Calculated properties

[B2GP-PLYP-D3(BJ)//ωB97X-D3(BJ)] I⁺ fragment ion production via e⁻ + InHI → InH + I⁺ + 2e⁻ in the gas phase (remark: not checked against measurements): thermochemical onset at 0 K = 11.92 eV
[r²SCAN] amorphous InGaZnO4 (a-InGaZnO4), Ga atom (bonded to 5 O; 3.98 Å from the defect) at an O vacancy (charge 0; the missing O was bonded to 1 In, 1 Ga and 1 Zn; nearest metals In at 1.8 Å, Zn at 1.9 Å, Ga at 2.3 Å, In at 2.9 Å and In at 3.5 Å) (remark: such values missed their lab check; a learned potential made the glass): ⁷¹Ga NMR quadrupolar coupling parameter C_Q = -25.6 MHz, asymmetry η_Q of the quadrupole coupling tensor = 0.56
[r2SCAN with semicore states] amorphous In-Ga-Zn oxide (In:Ga:Zn = 2:1:1), O atom (bonded to 3 In and 1 Zn at 2.00 to 2.26 Å), defect-free, quenched sample 3 (remark: such values missed their lab check; a learned potential made the glass): ¹⁷O C_Q = 3.18 MHz
[HSE06 (partly with r2SCAN force constants) + T-matrix and Boltzmann transport] zinc-blende GeSi (#216), Fe atom occupying a Ge lattice site, ordered approximant, 1×10²⁶ neutral defects/m³ (remark: the same calculation in r2SCAN missed its lab check; from a small supercell, whose images affect the defect strongly; the real, disordered material conducts heat much less well): lattice thermal conductivity reduction at room temperature = 38 %, added lattice thermal resistivity Δ(1/κ_L) at room temperature = 4.6 m K/kW
[rev-vdW-DF2//r2SCAN+rVV10] β-Si3N4(0001) with 6.0 surface NH2 and 6.0 surface NH species per square nanometre, reaction N-H* + InMe3 → N-InMe2* + CH4 (first ligand exchange), periodic surface cell, 1.50 nm² (remark: r2SCAN+rVV10 missed its lab check on barriers): forward reaction barrier from the adsorbed state = 1.26 eV, apparent activation energy (TS relative to the separated reactants) = 0.38 eV, E_a,rev (from adsorbed products) = 1.29 eV
[r²SCAN] wurtzite zinc(II) oxide, Pt atom occupying a Zn lattice site (remark: this charge state isn't settled): nearest-neighbour Pt–O distance, charge state +2 = 2.01 Å, Δr(Pt) from the lattice site, q = +2 = 0.28 Å, nearest-neighbour Pt–O distance, charge state +1 = 2.04 Å, Δr(Pt) from the lattice site, q = +1 = 0.44 Å
[LAK + Boltzmann transport with a constant mean free path] Nb2LaRb2O7 (#63), DFT structure at the r2SCAN level, a axis longest and c shortest (remark: the same calculation in r2SCAN missed its lab check; the mean Hall coefficient's sign depends on the scattering that is assumed; may not be converged; so anisotropic that a polycrystal's value can lie far from the mean; numerically unsure, as it hardly conducts in one direction): low-field ordinary Hall constant at 295 K for a field applied along the a direction (positive if hole-like) = -11.4 ×10⁻¹⁰ m³/C, 295 K ordinary Hall coeff. (low field, B along b, − for electrons, + for holes) = -10.6 ×10⁻¹⁰ m³/C, low-field ordinary R_H (295 K, H ∥ c) = -8.62 ×10⁻¹⁰ m³/C, directionally averaged low-field Hall coefficient R_0 at T = 295 K = -10.2 ×10⁻¹⁰ m³/C
[a mean-field microkinetic model on RPBE//rev-vdW-DF2 (worse than guessing on published processes)] thermal ALD of Ni2Si on Ni-terminated δ-Ni2Si(100) (axes b < a < c) from Ni(CH2CHCH2)Cp, then SiH3N(CH3)2, doses: 10 Pa for 2 s then 100 Pa for 10 s, with 5 s purges (remark: this model missed its lab check; growth from the precursor alone may be false; the precursor already loosens a ligand as it lands; the model has no sink for the precursor's carbon, so any that stays limits growth; saturation is unsure, as dense layers rebuild the surface; no growth of Ni2Si, with solid C favoured; that may be false, as this functional puts deposition too far uphill): net Ni deposition per ALD cycle at 200 °C = 0.00 atoms/nm², net Si deposition per ALD cycle at 200 °C = 0.00 atoms/nm², net Ni deposition per ALD cycle at 300 °C = 0.00 atoms/nm², net Si deposition per ALD cycle at 300 °C = 0.00 atoms/nm², net Ni deposition per ALD cycle at 400 °C = 0.00 atoms/nm², net Si deposition per ALD cycle at 400 °C = 0.00 atoms/nm²
[HISS + transition-state theory with a kT/h prefactor] O₂Si-back-bonded Si dangling bond near the SiO2/Si(110) interface, 1.4 Å into the amorphous SiO2 from interface 1, total charge 0, reaction: Si-H + H′2 → Si-H′ + HH′ (remark: one path at one site in one model; the same calculation in HSE06 missed its lab check): log₁₀ of the forward reaction rate (s⁻¹) including zero-point energy at 125 °C = -14.2, log₁₀ of the forward reaction rate (s⁻¹) including zero-point energy at 400 °C = -2.9, log10 of the ZPE-corrected reverse rate constant in s⁻¹ at 125 °C = -19.9, log10 of the ZPE-corrected reverse rate constant in s⁻¹ at 400 °C = -6.3
[r²SCAN] aluminum (#225), uniaxial tension along [100] superimposed on a constant hydrostatic tensile stress of 2 GPa, other stress components relaxed, stress and strain relative to the hydrostatic state: lowest vibrational frequency of a small supercell strained 15% in tension (rigid translations removed, imaginary shown as negative) = 1.61 THz, lowest vibrational frequency of a small supercell strained 17.5% in tension (rigid translations removed, imaginary shown as negative) = 0.51 THz
[B3LYP-D4/C-PCM with 12 explicit outer waters] aqueous [Cr(C3H4N2)(OH)(H2O)4]²⁺, octahedral, quartet, ligand bound by 1 ring N, protonated at ring N; ligand, in any protonation state: pyrazole: mean Cr–N_ring bond distance = 2.048 Å, average Cr–O(hydroxide) bond length = 1.906 Å, ⟨r(Cr–OH2)⟩ = 2.023 Å, hydrogen-bond number N_HB (donor: solute, acceptor: outer waters) = 9, count of accepted hydrogen bonds from outer-sphere water = 2
[RPBE//r2SCAN+rVV10] NiAl(110) slab, initially bare, with N surface coverage of 17.3 atoms per square nanometre, 0.92 nm^2 surface supercell (remark: a rebuilt layer, which a real surface needn't reach; r2SCAN+rVV10 missed its lab check on level shifts): vacuum level relative to the Fermi level = 4.56 eV, change in work function from the unmodified surface = -0.06 eV
[ωB97M-V//PBE0-D3(BJ)] gas-phase reaction Ti(iPr)(OMe)3 → TiH(OMe)3 + propene (remark: not checked against measurements): reaction enthalpy change, ΔH_rxn (298 K) = 108.0 kJ/mol, Δ_rG (298 K, 1 bar) = 60 kJ/mol, Δ_rG (500 K, 1 bar) = 25 kJ/mol, Δ_rG (700 K, 1 bar) = -10 kJ/mol
[HSE06] monoclinic zirconium oxide (#14), N interstitial, minimum-energy configuration at every charge state (remark: not checked against measurements): V_rel (q = -1, E_F = VBM) = 4.7 Å^3, relaxation volume for q = -1, E_F at the CBM = 5.3 Å^3, ∂E^f/∂ε_biax, (001) plane, tensile ε > 0, q = -1, E_F = VBM = -99 meV/%, formation energy change per unit tensile strain under [100] uniaxial stress, q = -1, E_F at the valence band maximum = -52 meV/%
[B3LYP-D4/C-PCM with no outer waters] [BOF3]²⁻(aq), singlet, tetrahedral structure: boron–fluorine bond length = 1.485 Å, length of the terminal B–oxo bond = 1.355 Å
[RPBE on r2SCAN+rVV10 geometries] single Sb atom on freestanding pristine monolayer 1H-MoS2 (remark: not checked against measurements): E_b for penetration through the sheet, from the landing site = 6.45 eV